DFT results

Formula & Case & Theory & Remark & Result \\
\hline
amorphous oxide with a metal composition of In:Ga:Zn = 10:1:1 & In atom (bonded to 5 O at 2.01 to 2.31 Å), defect-free quenched configuration #5 & r²SCAN with semicore states & such values missed their lab check, which had only other elements; a learned potential made the glass & ¹¹⁵In NQCC (C_Q) -342 MHz \\
In-Zn-O in the amorphous phase (In:Zn at. ratio 5:1) & In atom (neighbours O at 2.13, 2.15, 2.16, 2.18, 2.25 and 2.26 Å; nearest metal In at 3.20 Å; 2.8 Å from the defect) at interstitial H (charge +1; as a hydroxyl; nearest metals In at 2.6 Å, In at 2.7 Å, In at 2.8 Å, In at 2.9 Å and In at 3.0 Å) & DFT (r2SCAN) & such values missed their lab check, which had only other elements; a learned potential made the glass & ¹¹⁵In NQCC (C_Q) -71 MHz; asymmetry parameter of the nuclear quadrupole interaction 0.74 \\
amorphous oxide with a metal composition of In:Ga:Zn = 3:2:1 & In atom (bonded to 4 O; 3.92 Å from the defect) at an O vacancy (charge +2; the missing O was bonded to 1 In, 2 Ga and 1 Zn; nearest metals Zn at 2.4 Å, Ga at 2.5 Å, In at 2.8 Å, Ga at 2.9 Å and Ga at 3.5 Å) & LAK on r²SCAN geometries & such values missed their lab check, which had only other elements; a learned potential made the glass; the sign means little, as η is near 1 & ¹¹⁵In NQCC (C_Q) 271 MHz \\
In-Ga-O in the amorphous phase (In:Ga at. ratio 2:1) & In atom (bonded to 7 O at 2.10 to 2.52 Å), defect-free quenched configuration #4 & LAK on r²SCAN geometries & such values missed their lab check, which had only other elements; a learned potential made the glass & ¹¹⁵In NQCC (C_Q) -239 MHz \\
amorphous In-Zn oxide (In:Zn = 2:1) & In atom (bonded to 6 O at 2.10 to 2.64 Å), defect-free, quenched sample 4 & LAK on r²SCAN geometries & such values missed their lab check, which had only other elements; a learned potential made the glass & ¹¹⁵In NQCC (C_Q) 134 MHz \\
amorphous oxide with a metal composition of In:Ga:Zn = 3:1:1 & In atom (bonded to 6 O; 3.16 Å from the defect) at interstitial H (charge +1; as a hydroxyl; nearest metals Ga at 2.4 Å, In at 2.6 Å, Ga at 2.6 Å, In at 2.9 Å and In at 2.9 Å) & DFT (r2SCAN) & such values missed their lab check, which had only other elements; a learned potential made the glass & ¹¹⁵In NQCC (C_Q) 162 MHz; asymmetry parameter of the nuclear quadrupole interaction 0.84 \\
amorphous In-Zn oxide (In:Zn = 1:2) & In atom (bonded to 5 O; 3.68 Å from the defect) at an O vacancy holding one H (charge +1; as H on metal; the missing O was bonded to 3 Zn; nearest metals Zn at 1.7 Å, Zn at 1.8 Å, Zn at 2.7 Å, Zn at 2.9 Å and Zn at 3.2 Å) & HSE06 on r²SCAN geometries & such values missed their lab check, which had only other elements; a learned potential made the glass & ¹¹⁵In NQCC (C_Q) 304 MHz \\
In-Ga-O in the amorphous phase (In:Ga at. ratio 1:1) & In atom (neighbours O at 2.09, 2.11, 2.25 and 2.35 Å; H at 1.73 Å; nearest metal In at 3.15 Å; 1.73 Å from the defect) at an O vacancy with one H 2.5 Å away (charge -1; as H on metal; the missing O was bonded to 3 In; the metals nearest to the vacant site are In at 1.6 Å, In at 1.9 Å, In at 2.2 Å, Ga at 3.2 Å and In at 3.5 Å) & DFT (r2SCAN) & such values missed their lab check, which had only other elements; a learned potential made the glass; metals trap two of the electrons, and in HSE06 such forms are almost never as stable as charge +1 & ¹¹⁵In NQCC (C_Q) -442 MHz; asymmetry parameter of the nuclear quadrupole interaction 0.60 \\
amorphous form of In$_2$O$_3$ & In atom (bonded to 6 O; 3.95 Å from the defect) at an O vacancy (charge +2; the missing O was bonded to 3 In; nearest metals In at 2.2 Å, In at 2.3 Å, In at 2.4 Å, In at 3.1 Å and In at 3.2 Å) & HSE06 on r²SCAN geometries & such values missed their lab check, which had only other elements; a learned potential made the glass & ¹¹⁵In NQCC (C_Q) -210 MHz \\
amorphous In-Ga-Zn oxide (In:Ga:Zn = 4:1:1) & In atom (bonded to 5 O and 1 H; to 6 O without the defect; 1.84 Å from the defect) at interstitial H (charge -1; as H on metal; nearest metals Zn at 1.8 Å, In at 1.8 Å, Zn at 3.2 Å, Ga at 3.4 Å and Ga at 3.7 Å) & LAK on r²SCAN geometries & such values missed their lab check, which had only other elements; a learned potential made the glass; usually not the lowest form at this charge; includes a lasting rearrangement of the glass & ¹¹⁵In NQCC (C_Q) 192 MHz \\
amorphous In-Zn oxide (In:Zn = 1:5) & In atom (bonded to 5 O; to 6 O without the defect; 2.53 Å from the defect) at an O vacancy (charge 0; the missing O was bonded to 1 In and 3 Zn; nearest metals Zn at 1.5 Å, Zn at 2.0 Å, Zn at 2.4 Å, In at 2.5 Å and Zn at 3.1 Å) & HSE06 on r²SCAN geometries & such values missed their lab check, which had only other elements; a learned potential made the glass & ¹¹⁵In NQCC (C_Q) 249 MHz \\
amorphous oxide with a metal composition of In:Ga:Zn = 1:2:1 & In atom (bonded to 6 O; 2.84 Å from the defect) at interstitial H (charge +1; as a hydroxyl; nearest metals In at 2.6 Å, Zn at 2.7 Å, In at 2.8 Å, Zn at 2.9 Å and In at 3.0 Å) & HSE06 on r²SCAN geometries & such values missed their lab check, which had only other elements; a learned potential made the glass & ¹¹⁵In NQCC (C_Q) 98 MHz \\
In-Zn-O in the amorphous phase (In:Zn at. ratio 1:3) & In atom (bonded to 5 O; 3.36 Å from the defect) at an O vacancy (charge +2; the missing O was bonded to 2 In and 2 Zn; nearest metals Zn at 2.3 Å, Zn at 2.4 Å, In at 2.5 Å, In at 2.6 Å and Zn at 2.9 Å) & DFT (r2SCAN) & such values missed their lab check, which had only other elements; a learned potential made the glass & ¹¹⁵In NQCC (C_Q) 178 MHz; asymmetry parameter of the nuclear quadrupole interaction 0.67 \\
amorphous In-Ga-Zn oxide (In:Ga:Zn = 1:1:2) & In atom (bonded to 5 O; 2.72 Å from the defect) at interstitial H (charge -1; as a hydroxyl; nearest metals Zn at 2.5 Å, Zn at 2.6 Å, Zn at 2.6 Å, Zn at 2.6 Å and In at 2.7 Å) & HSE06 on r²SCAN geometries & such values missed their lab check, which had only other elements; a learned potential made the glass; it may ionize in a larger cell; metals trap two of the electrons, and in HSE06 such forms are almost never as stable as charge +1; includes a lasting rearrangement of the glass & ¹¹⁵In NQCC (C_Q) 263 MHz \\
amorphous In-Ga oxide (In:Ga = 3:1) & In atom (with a share of the trapped electrons; neighbours O at 2.07, 2.10, 2.11 and 2.54 Å; nearest metal Ga at 2.67 Å; 1.87 Å from the defect) at an O vacancy holding one H (charge -1; as H on metal; the missing O was bonded to 3 In and 1 Ga; nearest metals Ga at 1.7 Å, In at 1.9 Å, In at 2.4 Å, In at 2.5 Å and In at 3.6 Å) & DFT (r2SCAN) & such values missed their lab check, which had only other elements; a learned potential made the glass; it may ionize in a larger cell; metals trap two of the electrons, and in HSE06 such forms are almost never as stable as charge +1 & ¹¹⁵In NQCC (C_Q) 285 MHz; asymmetry parameter of the nuclear quadrupole interaction 0.52 \\
amorphous oxide with a metal composition of In:Ga:Zn = 1:4:1 & In atom (bonded to 6 O; 3.61 Å from the defect) at an O vacancy (charge +2; the missing O was bonded to 3 Ga; nearest metals Ga at 1.6 Å, Ga at 2.3 Å, Ga at 3.0 Å, Ga at 3.2 Å and Ga at 3.3 Å) & DFT (r2SCAN) & such values missed their lab check, which had only other elements; a learned potential made the glass; includes a lasting rearrangement of the glass; the sign means little, as η is near 1 & ¹¹⁵In NQCC (C_Q) 114 MHz; asymmetry parameter of the nuclear quadrupole interaction 0.99 \\
amorphous In-Ga-Zn oxide (In:Ga:Zn = 2:1:1) & In atom (bonded to 6 O; to 5 O without the defect; 3.97 Å from the defect) at an O vacancy (charge 0; the missing O was bonded to 2 In, 1 Ga and 1 Zn; nearest metals Ga at 2.2 Å, Zn at 2.2 Å, In at 2.3 Å, In at 2.6 Å and In at 3.0 Å) & LAK on r²SCAN geometries & such values missed their lab check, which had only other elements; a learned potential made the glass; includes a lasting rearrangement of the glass & ¹¹⁵In NQCC (C_Q) -231 MHz \\
amorphous InGaZnO$_4$ quenched at 3 K/ps & In atom (bonded to 5 O; to 6 O without the defect; 1.93 Å from the defect) at an O vacancy (charge 0; the missing O was bonded to 1 In, 1 Ga and 1 Zn; nearest metals Ga at 1.6 Å, Zn at 1.6 Å, In at 1.9 Å, Ga at 3.5 Å and Ga at 3.6 Å) & LAK on r²SCAN geometries & such values missed their lab check, which had only other elements; a learned potential made the glass & ¹¹⁵In NQCC (C_Q) -95 MHz \\
amorphous oxide with a metal composition of In:Ga:Zn = 5:1:6 & In atom (bonded to 5 O; 4.00 Å from the defect) at an O vacancy with one H 2.5 Å away (charge -1; as H on metal; the missing O was bonded to 3 In; the metals nearest to the vacant site are In at 1.9 Å, In at 2.2 Å, In at 2.4 Å, In at 2.5 Å and Ga at 3.6 Å) & DFT (r2SCAN) & such values missed their lab check, which had only other elements; a learned potential made the glass; it may ionize in a larger cell; metals trap two of the electrons, and in HSE06 such forms are almost never as stable as charge +1; includes a lasting rearrangement of the glass & ¹¹⁵In NQCC (C_Q) -176 MHz; asymmetry parameter of the nuclear quadrupole interaction 0.59 \\